{"formula": "P_Si at the Σ3 (112)[1-10] STGB in fluorite-structured CoSi2", "case": "substituting for Si 2.4 Å from the boundary plane, one solute atom per 1.04 nm²", "xc": "r2SCAN", "remark": "not checked against measurements", "E_seg vs. substitutional solute in bulk CoSi2 (E_seg < 0: segregation favored) [eV]": 0.06}